Calculated properties

With DFT-PBEsol, we obtain for TaCrN2 (Imm2, no. 44) a D(E) averaged from about 0.2 eV below to about 0.2 eV above E_F of 0.550 states/eV per atom and a Fermi velocity averaged over the Fermi surface of 2.752 10⁵ m/s.
With DFT (LDA), we obtain for NbGe (Fm-3m, no. 225) a D(E) averaged from about 0.2 eV below to about 0.2 eV above E_F of 0.717 states/eV per atom, a Fermi velocity averaged over the Fermi surface of 4.950 10⁵ m/s, a Hill-averaged shear modulus G_H of 61.37 GPa, a Young's modulus E in the Hill approximation of 163.7 GPa, a single-crystal elastic constant C11 of 394.8 GPa and a single-crystal elastic constant C12 of 49.21 GPa.
Calculations on Mo (Im-3m) with DFT (LDA) yield a D(E) averaged from about 0.2 eV below to about 0.2 eV above E_F of 0.639 states/eV per atom and a Fermi velocity averaged over the Fermi surface of 7.704 10⁵ m/s.
With PBE+D3(BJ), we obtain for AgCu4Al5 (C2/m) (+3.6% uniaxial strain along [010]) a D(E) averaged from about 0.2 eV below to about 0.2 eV above E_F of 0.222 states/eV per atom, a ΔE vs. the undeformed cell of 9.305 meV/atom and a tension-positive uniaxial stress of 5.903 GPa.
With DFT-PBE, we obtain for RuCoPtNi (Pmmm, no. 47) a D(E) averaged from about 0.2 eV below to about 0.2 eV above E_F of 1.536 states/eV per atom, a Fermi velocity averaged over the Fermi surface of 2.618 10⁵ m/s, a spin polarization ratio near the Fermi energy of -3.81 % and a largest on-site spin moment of 1.639 Bohr magnetons.
With DFT-PBEsol, we obtain for FeNi3B4 (Cm, no. 8) (+0.75% [010]/[001] shear strain) a D(E) averaged from about 0.2 eV below to about 0.2 eV above E_F of 0.387 states/eV per atom, a spin polarization ratio near the Fermi energy of 19.59 %, a largest on-site spin moment of 0.434 Bohr magnetons, a ΔE vs. the undeformed cell of 0.219 meV/atom and a σ_shear of 1.191 GPa.
Calculations on HfSnS2Te2 (P3m1, no. 156) ((0001) biaxial strain, ε_∥ = +1%, ε_⊥ = 0) with PBE+D3(BJ) yield a D(E) averaged from about 0.2 eV below to about 0.2 eV above E_F of 0.263 states/eV per atom, a ΔE vs. the undeformed cell of 1.535 meV/atom and a half-trace of the in-plane stress tensor (compression negative) of 1.064 GPa.
Calculations on CoFePdNi5 (P4/mmm, no. 123) with DFT-PBEsol yield a D(E) averaged from about 0.2 eV below to about 0.2 eV above E_F of 1.305 states/eV per atom, a spin polarization ratio near the Fermi energy of -76.96 % and a largest on-site spin moment of 2.915 Bohr magnetons.
Calculations on thallium monoselenide (P63/mmc, no. 194) ((0001) biaxial strain, ε = +1%) with DFT-PBE yield a D(E) averaged from about 0.2 eV below to about 0.2 eV above E_F of 0.556 states/eV per atom, a Fermi velocity averaged over the Fermi surface of 5.326 10⁵ m/s and a half-trace of the in-plane stress tensor (compression negative) of 0.428 GPa.
With rev-vdW-DF2, we obtain for TiReTe4 (P-6m2, no. 187) (pressurized to 2 GPa) a D(E) averaged from about 0.2 eV below to about 0.2 eV above E_F of 0.744 states/eV per atom and a spin polarization ratio near the Fermi energy of 2.25 %.
With DFT (LDA), we obtain for Ga2AlInN2As2 (P3m1) a D(E) averaged from about 0.2 eV below to about 0.2 eV above E_F of 0.193 states/eV per atom.
With DFT (r2SCAN), we obtain for ordered WSi1.5Ge0.5 (Amm2, no. 38) ((001) biaxial strain, ε = +0.8%) a D(E) averaged from about 0.2 eV below to about 0.2 eV above E_F of 0.085 states/eV per atom, a ΔE vs. the undeformed cell of 2.694 meV/atom and a half-trace of the in-plane stress tensor (compression negative) of 3.939 GPa.
Calculations on InPbS (R-3m, no. 166) with DFT (LDA) yield a D(E) averaged from about 0.2 eV below to about 0.2 eV above E_F of 0.497 states/eV per atom.
With DFT (LDA), we obtain for Heusler VFe2Al (-4.5% uniaxial deformation along [001]) (remark: doubtful) a D(E) averaged from about 0.2 eV below to about 0.2 eV above E_F of 0.141 states/eV per atom.
Calculations on an atomically thin sheet of niobium disulphide (keeping the NbSe2 lattice) with DFT (r2SCAN) yield a D(E) averaged from about 0.2 eV below to about 0.2 eV above E_F of 1.021 states/eV per atom.
With DFT (LDA), we obtain for a sheet of Zr2HfSnTe8 (remark: doubtful) a D(E) averaged from about 0.2 eV below to about 0.2 eV above E_F of 0.330 states/eV per atom.